First-principles data

Crystal	Symmetry	Case	Method	Remark	Result	lab value
ordered SnS0.5Se0.5	#31	(100)-oriented surface, 6.2 Å thin film	GGA-PBEsol	-	mean distance to the nearest neighbour 2.558 Å; distance between the film's outermost nuclei 3.946 Å; shortest distance between two atoms 2.415 Å	-
GaAl2NP2	#119	-	DFT-LDA	doubtful: it includes the strain energy of another functional's geometry	energy of formation -0.7 eV/atom	-
Pb3ZrTi2O9	#6	Bi_Pb (4-fold site), 1 of 6 replaced	GGA-PBEsol	-	substitution energy 1.3 eV	-
ordered Sc2S1.5Se1.5	-	neutral Se_S (6-fold site) in a sheet, 20-atom simulation cell	HSE06 hybrid DFT	-	electron affinity 4.6 eV	-
LaYTa2O8	#3	Cl_O (site 1 of 4), 12.5% Cl doping	GGA-PBE	doubtful	largest spin moment on one atom 0.598 μB	-
Fe2O3	#167	(0001)-oriented surface, 6.6 Å thin film	GGA-PBEsol	-	distance between the film's outermost nuclei 5.149 Å	-
LuNi2B2C	#139	(100)-oriented surface, 3.4 Å thin film	GGA-PBEsol	-	mean distance to the nearest neighbour 1.794 Å; distance between the film's outermost nuclei 2.040 Å; shortest distance between two atoms 1.478 Å	-
zinc-blende ZnS	#216	(110)-oriented surface, 5.7 Å thin film	r2SCAN meta-GGA	-	mean distance to the nearest neighbour 2.275 Å; distance between the film's outermost nuclei 4.041 Å; shortest distance between two atoms 2.252 Å	-
ordered Cd0.5Mg0.5S	#156	-	PET-OMAD-S (machine-learned potential)	-	volume 24 Å³/atom	-
LiAlPI	#160	(11-20)-oriented surface, 6.3 Å thin film	vdW-DF-cx	doubtful: the cells may differ in a second way, such as a distortion that only some of them made, so their differences needn't come from the stated change	ionization energy 4.9 eV	-
ordered Ga0.75Al0.25N	#156	(11-20)-oriented surface, 4.7 Å thin film	DFT-LDA	doubtful: it includes the strain energy of another functional's geometry	surface energy 2.2 J/m2	-
Si3C	#115	neutral Va_Si (next to 4 Si), 32-atom supercell, Si-rich conditions	BLYP	doubtful: it includes the strain energy of another functional's geometry	defect formation energy -1.4 eV	-
ThCu2H2	#191	neutral Va_Th, 30-atom simulation cell	r2SCAN meta-GGA	-	density of states within about 0.4 eV of the Fermi level 0.374 states/eV per atom	-
ordered InSe0.5S0.5	-	P_Se in a sheet, 1 of 9 replaced	r2SCAN meta-GGA	doubtful	electron affinity 5.6 eV	-
Ta5NbN6	#189	(10-10)-oriented surface, 4.5 Å thin film	DFT-LDA	-	work function 4.6 eV	-
TiPt2Se6	P-3m1	As substituting for Se (site 1 of 3), 1 in 24	PBE+D3(BJ)	-	lattice constant a 3.687 Å; lattice constant c 15.59 Å; mean distance from the doped site to its 3 nearest neighbours 2.492 Å; change in volume per atom -0.457 %	-
HfTiN	Cmmm	-	GGA-PBEsol	-	lattice constant a 6.953 Å; lattice constant b 7.488 Å; lattice constant c 3.121 Å; density 9.825 g/cm³; mean distance to the nearest neighbour 2.120 Å; shortest distance between two atoms 2.085 Å	-
InGaNAs	#156	-	r2SCAN+rVV10	-	computed band gap 0.0 eV	-
Co3O4	#227	-	AM05	-	largest spin moment on one atom 2.118 μB	ordered moment = 3.26 μB (spinel, for Co, 4.2 K, Co2+ on tetrahedral A sites)
ZnAl3C3	#160	-	r2SCAN meta-GGA	doubtful	density of states within about 0.4 eV of the Fermi level 0.381 states/eV per atom	-
La4CrWO12	Amm2	-	GGA-PBEsol	-	volume 16 Å³/atom	-
Ti2IrNiSi2	#31	(100)-oriented surface, 5.6 Å thin film	r2SCAN meta-GGA	-	work function 4.5 eV	-
HfTiO4	Pmma	(100) surface, 3.9 Å film	GGA-PBE	-	mean distance to the nearest neighbour 1.910 Å; distance between the film's outermost nuclei 2.446 Å; shortest distance between two atoms 1.782 Å	-
Ta3AlC2	P63/mmc	Cd substituting for Al, 25% Cd	r2SCAN meta-GGA	-	lattice constant a 3.102 Å; lattice constant c 19.37 Å; mean distance from the doped site to its 12 nearest neighbours 3.083 Å; change in volume per atom 1.612 %	-